Simulation summary

crystal, symmetry, case, theory, result, measured
TiRu2Si, -, "(110) film, about 15 Å thick, with Pb for the outermost Si", DFT (r2SCAN), average DOS within approximately ±0.2 eV of the Fermi level 0.411 states/eV per atom, -
GaS, C2/m, "neutral Ga vacancy (site 1 of 3), supercell size: 36 atoms", HSE06+D3(BJ), computed widest band gap in the vicinity of the Fermi level 1.649 eV; computed gap between the highest occupied and lowest unoccupied levels 0.000 eV, "undoped GaS (phase not stated): band gap = 2.5 eV (indirect, bulk)"
Mo5W4Zr (101) surface, P4/mmm, t_film = 6.2 Å, DFT (r2SCAN), avg. NN distance r_NN 2.571 angstrom; z_max − z_min of the slab's atomic positions 5.569 angstrom; shortest interatomic contact 2.513 angstrom, -
CrNb3 (110) surface, Fm-3m, t_film = 4.5 Å, DFT-PBEsol, surface energy σ 2.40 J/m², -
HfZrMnSi2, C2/m, -, DFT-PBEsol, E_form -0.84 eV per atom, -
In3Zr (100) surface, I4/mmm, t_film = 6.3 Å, DFT (LDA), computed energy band gap 0.00 eV, -
ZrTiGe2O8, Cm, "neutral H interstitial, 36-atom cell", hybrid DFT (HSE06), largest displacement magnitude among host-lattice atoms 0.248 angstrom, -
Ce4Rh12Si, Im-3m, -, HSEsol, average DOS within approximately ±0.4 eV of the Fermi level 0.665 states/eV per atom, -
Fe3MnSe4, P-42m, "In at the Mn position, 1-in-4 replacement", DFT-PBEsol, average DOS within approximately ±0.4 eV of the Fermi level 0.917 states/eV per atom; electron spin polarization in an energy window around E_F -26.06 %; total magnetic moment per cell 3.384 μ_B; largest local magnetic moment (spin contribution) 2.557 μ_B, -
Cs3K2NaP3H3, R3, -, hybrid DFT (HSE06), E_form -0.34 eV per atom, -
AlC2MgV4, P-6m2, "Pb at the Al position, 1-in-4 replacement", DFT-PBEsol, average DOS within approximately ±0.4 eV of the Fermi level 0.643 states/eV per atom, -
S2Sc2Te (010) surface, Immm, t_film = 10.1 Å, HISS, computed energy band gap 2.51 eV, -